{"formula": "the aqueous oxidation of the Si-B bond of SiH2(OH)-BH3⁻ (a cluster model of boron-doped silicon) by H2O2", "case": "3 further explicit waters, etchant at 1 mol/L, one-step oxidation", "xc": "ωB97M-V/C-PCM//B3LYP-D4", "remark": "this method missed its lab check", "Gibbs free energy of association of the separated reactants into the reactant complex at 25 °C [kJ mol⁻¹]": 16.9, "Gibbs free energy change from the separated reactants to the product complex at 25 °C [kJ mol⁻¹]": -471.6}
{"formula": "surface reaction CCHCHCCC_ads → CCHCHC_ads + C2_ads at the Al/Ir-terminated (110) surface of IrAl", "xc": "optB88-vdW//rev-vdW-DF2", "remark": "the same calculation in rev-vdW-DF2 missed its lab check", "intrinsic activation energy of the surface step, from the adsorbed reactant [eV]": 1.81}
{"formula": "non-crystalline InGaZnO₄ carrying 6.9 OH per nm² of surface", "case": "Cl atom (bonded to Ga of the surface; accepting an H bond from O) of reacted TaCl5 (split into Cl4Ta (on In and O) and Cl (on Ga)), adsorption density 0.86 nm⁻²", "xc": "HSE06 ΔSCF on r2SCAN+rVV10 geometries", "remark": "not checked against measurements; one small patch, and a learned potential made the glass; the surface is metastable, as it has a lower form; other products may be lower", "core-level shift (CLS) of Cl 2p3/2 with respect to the mean over the distinct Cl atoms bound to Ta in the free TaCl₅ molecule [eV]": -3.12}
{"formula": "reaction Al(acac)* → Al* + acac* on Al/Sc-terminated Al3Sc(111)", "case": "acac: acetylacetonate", "xc": "harmonic transition-state theory on RPBE//rev-vdW-DF2", "remark": "DFT didn't follow the whole path", "base-10 logarithm of the forward reaction rate constant in s⁻¹ at 200 °C": -6.0, "base-10 logarithm of the forward reaction rate constant in s⁻¹ at 300 °C": -3.0, "base-10 logarithm of the forward reaction rate constant in s⁻¹ at 400 °C": -0.8, "common logarithm of the rate constant of the back reaction in s⁻¹ per site, at 300 °C and unit coverages": 0.7}
{"formula": "first transition state in the aqueous oxidation of the Si-Si bond of Si(SiH3)F2-SiH3 (a cluster model of silicon) by Cl2", "case": "3 further explicit waters, etchant at 1 mol/L, multistep oxidation; at this point: Si-O forms and H transfer", "xc": "B3LYP-D4/C-PCM", "silicon–silicon separation along the bond to the leaving group [Å]": 2.378, "imag. freq. (abs. value) [cm-1]": 55, "incipient Si–O bond length [Å]": 1.956, "bond angle between the attacking and departing groups [deg]": 156}
{"formula": "Al at the Σ13 (510)[001] STGB in bcc Mo", "case": "solute coverage of one atom per 0.76 nm²", "xc": "DFT-r2SCAN", "remark": "only its sign was checked against measurements", "change in Griffith work of interfacial separation per solute atom (Rice-Wang, negative if embrittling), solute kept at the site where cleavage finds it [eV]": -0.92, "change in work of separation per unit area (solute left in its as-cleaved position) [J/m2]": -0.19}
{"formula": "alpha-Al₂O₃", "sg": "R3̄c, rhombohedral", "case": "carbon atom occupying an oxygen lattice site, q = -1, spin S = 1/2", "xc": "DFT-r2SCAN", "distance of the carbon atom from its nominal lattice position [Å]": 0.02}
{"formula": "CaRu₂P₂", "sg": "I4/mmm, tetragonal", "case": "structure optimized with r2SCAN", "xc": "HSE06 + Boltzmann transport with a constant mean free path", "remark": "the same calculation in r2SCAN missed its lab check", "apparent carrier concentration from the magnitude of the mean Hall coefficient at 295 K [×10²² cm⁻³]": 15.9, "295 K Hall mobility per nm of MFP [cm2/V·s]": 0.208}
{"formula": "β-Si3N4(0001) with 6.0 NH2 and 6.0 NH per nm²", "case": "band of the twist of NH2 bonded to two Si (mixed with the Mo-N stretch of N bonded to Mo and Si; Si-N stretch of N bonded to Mo and Si; the lower in wavenumber of 2 such; one mode per cell) at the reacting site after the step N-MoF5* + N2H4 → N-MoF4(NHNH2)* + HF (earlier: MoF6 binds at N-H and loses F as HF; one surface proton had also moved), 1.5 nm² cell", "xc": "DFT-PBEsol", "remark": "not checked against measurements; the product may have lower forms; rough, from few k-points", "in-plane IR intensity per cell (x + y) [km/mol]": 99}
{"formula": "reaction W(N(CH3)2)* + H* → W* + HN(CH3)2* on W(110)", "xc": "RPBE//rev-vdW-DF2", "remark": "this method puts whole depositions too far uphill", "reaction energy at infinite separation of the adsorbed species [eV]": 0.43}
{"formula": "Ga/W co-substituted anatase TiO₂ with 2 Ga and 1 W on the Ti sublattice per 16 f.u.", "case": "lowest-energy configuration in the search, zero-stress geometry, symmetry P4̄m2, a ≤ b along the parent anatase axes, single-domain crystal at constant strain, 0 K", "xc": "DFT (LDA)", "remark": "the same calculation in r2SCAN+rVV10 missed its lab check", "large-signal permittivity along b over ±1 MV/cm": 42.9, "P(1 MV/cm) − P(0) along b [μC/cm2]": 3.71, "volumetric capacitive energy density at 1 MV cm⁻¹ along b [J/cm³]": 1.85}
{"formula": "ligand detachment step Ni(CH₃C(O)CHC(CH₂)O)(CH3COCHCOCH3)* → Ni(CH3COCHCOCH3)* + CH₃C(O)CHC(CH₂)O* on Ni(111)", "case": "acac: acetylacetonate", "xc": "rev-vdW-DF2", "breaking Ni-O bond distance at the TS [Å]": 2.53, "imaginary frequency of the transition state (magnitude, rigid slab) [cm-1]": 47, "net Bader charge of the adsorbate at the transition state [e]": -0.99, "ZPE correction to the forward barrier [eV]": -0.03}
{"formula": "clean (100)-oriented TiN surface", "case": "CF3C2H4SH adsorbed, in-plane cell area 1.16 nm²", "xc": "r2SCAN+rVV10", "minimum S(molecule)–Ti(surface) distance [Å]": 2.68, "q_Bader of the adsorbed molecule [e]": -0.07}
{"formula": "gallium-doped In₂O₃ (Ia-3) with [Ga_In] = 1.9×10²¹ cm⁻³ (6.25% of that sublattice)", "case": "uncharged dopants in a regular array, each next to 6 oxygen atoms, r2SCAN lattice as before doping, point symmetry -3 at the dopant, SOC ignored", "xc": "HSE06 on r2SCAN geometries", "remark": "not checked against measurements", "computed host Eg without dopants [eV]": 2.587}
{"formula": "Ru", "sg": "P6₃/mmc, hexagonal", "case": "Cu substituting for Ru at the (101̄2) coherent twin boundary", "xc": "PBEsol on r2SCAN geometries", "remark": "not checked against measurements; the reference site may not be converged", "segregation energy at the smaller site in the fault plane (negative = bound) [eV]": -0.492}
{"formula": "hydroxylated monoclinic ZrO₂(1̄11) with 4.5 bridging OH nm⁻²", "case": "reaction O-H* + HfCpCl3 → O-HfCl3* + CpH (HfCpCl3 = trichloro(cyclopentadienyl)hafnium), in-plane cell area 1.33 nm²", "xc": "ωB97M-V//r2SCAN+rVV10", "remark": "r2SCAN+rVV10 missed its lab check on barriers; a higher saddle may lie on the way; includes a rearrangement of the surface", "barrier height measured from the adsorbed state [eV]": 1.39}
{"formula": "gas-phase reaction MgCl(NHMe) → MgCl + NHMe", "xc": "PBE0-D3(BJ)", "Mg-N bond distance to the departing ligand in the reactant complex [Å]": 1.878, "total Wiberg-Mayer bond order to the leaving ligand": 0.42, "relaxed bond stiffness (inverse compliance) of the bond being cleaved [N/m]": 284, "QTAIM charge of the leaving ligand in the reactant [e]": -0.83, "vertical electronic dissociation energy (unrelaxed fragments) [kJ mol⁻¹]": 295}
{"formula": "gas-phase ion-pair formation e⁻ + SiH3(nPr) → SiH3⁻ + nPr⁺ (rearranged) + e⁻", "xc": "CCSD(T)//ωB97X-D3(BJ)", "remark": "not checked against measurements", "0 K thermochemical limit for the reaction [eV]": 9.50}
{"formula": "aqueous reaction with reactants SiHF₂(SiH₃) and H₂O and products SiF₂(OH)(SiH₃) and H₂", "case": "1 molar in pure water, molecules treated as undissociated, explicit solvent omitted", "xc": "LC-ωPBE-D3(BJ)/SMD//B3LYP-D4", "remark": "checked against only a few measurements", "reaction free energy at 25 °C [kJ mol⁻¹]": -93.2}
{"formula": "ZrO₂ (polar orthorhombic Pca2₁) doped with Zn on 6.25% of the cation sublattice and charge-balanced by vacancies on 3.12% of O sites", "case": "relaxed lattice parameters and positions (zero stress), one Zr₃₀Zn₂O₆₂ SQS, no configurational averaging", "xc": "DFT (LDA)", "remark": "not checked against measurements", "arithmetic mean of the Voigt and Reuss bulk moduli [GPa]": 206, "shear modulus G (VRH) [GPa]": 86}
{"formula": "splitting of a free ZnCl₂ molecule into neutral ZnCl and Cl fragments", "xc": "ωB97M-V//ωB97X-D3(BJ)", "remark": "not checked against measurements", "bond dissociation energy D_0 [eV]": 4.41}
{"formula": "HfO₂ (polar orthorhombic Pca2₁) doped with Er on 6.25% of the cation sublattice and charge-balanced by vacancies on 1.56% of O sites", "case": "film orientation (111), 0% biaxial strain, Hf₃₀Er₂O₆₃ simulation cell, one quasi-random structure", "xc": "DFT (LDA)", "remark": "not checked against measurements", "cell length a [Å]": 5.188, "lattice constant b [Å]": 4.992, "c [Å]": 5.031}
{"formula": "amorphous InGaZnO_x (In/Ga/Zn molar ratio 5/1/6)", "case": "In atom (bonded to 6 O; 2.51 Å from the defect) at interstitial H (charge +1; as a hydroxyl; nearest metals Zn at 2.4 Å, Zn at 2.5 Å, In at 2.5 Å, Zn at 2.5 Å and Ga at 2.6 Å)", "xc": "DFT-r2SCAN", "remark": "such values missed their lab check, which had only other elements; a learned potential made the glass", "QCC C_Q for In-115 [MHz]": -230, "η (EFG)": 0.41}
{"formula": "Co", "sg": "P6₃/mmc, hexagonal", "case": "free-standing wire, 1.27 nm across and running along [21̄1̄0],, 30 atoms/cell, 300 K, I ∥ wire axis", "xc": "RPBE on rescaled PBEsol geometries", "remark": "not checked against measurements; the k-mesh may miscount a channel", "ballistic Landauer conductance [G₀]": 20.8, "ballistic conductance normalised to cross-sectional area [×10¹⁵ S/m²]": 1.21, "area-normalized ballistic conductance relative to bulk": 1.14, "σ/σ_bulk in the constant relaxation time approximation with τ = τ_bulk": 1.11, "ratio of majority-spin to total ballistic conductance [%]": 43}